DFT (PBEsol) predicts that ordered Ga0.25Al0.75N (#215) (-1.6% biaxial strain in the (001) plane) (remark: without LO-TO splitting) has a highest-frequency Γ mode without LO–TO splitting of 721 cm⁻¹. PET-OMat-S+D3(BJ) (machine-learned potential) predicts that HfSSe (#12) (remark: without LO-TO splitting) has a highest-frequency Γ mode without LO–TO splitting of 310 cm⁻¹. DFT (PBEsol) gives Ge3C (P3m1) (remark: without LO-TO splitting) a highest-frequency Γ mode without LO–TO splitting of 600 cm⁻¹. PBE+D3(BJ) gives CdSnPAs (#160) (remark: doubtful: differences from other cells or methods may come from unequal k-meshes, smearings or other settings; without LO-TO splitting) a highest-frequency Γ mode without LO–TO splitting of 309 cm⁻¹.